Formula; System; Theory; Result
gaseous SeCl(NCO)⁺; doublet, cation of: chloro(isocyanato)selenium; ωB97X-D3(BJ); "E_ZPE 0.409 eV; lowest normal-mode frequency (harmonic) 82 1/cm; largest harmonic wavenumber 2362 1/cm"
gaseous SiH2(NH2)2; name: diaminosilane; ωB97X-D3(BJ); E_ZPE 1.892 eV
gaseous BOCl⁻; doublet, anion of: chlorooxoboron; ωB97X-D3(BJ); E_ZPE 0.153 eV
gaseous ZnS; name: zinc monosulfide; ωB97X-D3(BJ); "E_ZPE 0.029 eV; ω_harm 469 1/cm"